First-principles data

Task: estimate the DD-PBE0 on HSE06 geometries result for a substitutional In impurity at the Hf site adjacent to a substitutional Nb impurity at the Hf site in monoclinic HfO2 [P2_1/c] (charge -1, spin 1/2, about C1 symmetry).
Answer: net spin magnetization summed over all Hf sites 0.03 electrons, net spin magnetization summed over all In sites 0.00 electrons, net spin magnetization summed over all Nb sites 0.77 electrons and net spin magnetization summed over all O sites 0.19 electrons

Q: What does DD-PBE0 on HSE06 geometries give for a substitutional Hf impurity at the La site adjacent to a vacancy on the O sublattice in hexagonal La2O3 [P-3m1] (charge -3, spin 1, on the O site with 4 La at a mean 2.39 Å, about Cs symmetry) (remark: the ground state is unsure)?
A: The net spin magnetization summed over all Hf sites is 0.11 electrons, the net spin magnetization summed over all La sites is 1.31 electrons and the net spin magnetization summed over all O sites is 0.58 electrons.

Task: estimate the DD-PBE0 on HSE06 geometries result for a substitutional W impurity at the Hf site adjacent to a vacancy on the Zr sublattice in ordered Hf0.5Zr0.5O2 [Pc] (polar orthorhombic phase, Hf and Zr in alternate (001) planes, charge -1, spin 1/2, about C1 symmetry) (remark: this charge is never the stable one).
Answer: net spin magnetization summed over all Hf sites 0.00 electrons, net spin magnetization summed over all O sites 1.02 electrons, net spin magnetization summed over all W sites 0.00 electrons and net spin magnetization summed over all Zr sites -0.02 electrons

Q: What does DD-PBE0 on HSE06 geometries give for a substitutional Ti impurity at the Hf site adjacent to a vacancy on the O sublattice in HfSiO4 [I4_1/amd] (charge +1, spin 1/2, about Cs symmetry)?
A: The net spin magnetization summed over all Hf sites is 0.01 electrons, the net spin magnetization summed over all O sites is 0.07 electrons, the net spin magnetization summed over all Si sites is 0.00 electrons and the net spin magnetization summed over all Ti sites is 0.92 electrons.

Task: estimate the r2SCAN on HSE06 geometries result for a substitutional Hf impurity at the Y site in cubic Y2O3 (charge 0, spin 1/2, on the Y site with 6 O at a mean 2.28 Å, about C1 symmetry).
Answer: net spin magnetization summed over all Hf sites 0.01 electrons, net spin magnetization summed over all O sites 0.40 electrons and net spin magnetization summed over all Y sites 0.60 electrons